a Se vacancy with added 2 H near the interface of amorphous HfO2 on monolayer WSe2, 1.6 Å into the monolayer WSe2 from interface 1
functional: r2SCAN+rVV10
remark: one site in one model; the same calculation in HSE06 missed its lab check
Et − EV (+2/+1, ML WSe2): 0.26 eV
Et − EV (+1/0, ML WSe2): 0.36 eV
Et − EV (0/-1, ML WSe2): 0.98 eV
Et − EV (-1/-2, ML WSe2): 1.30 eV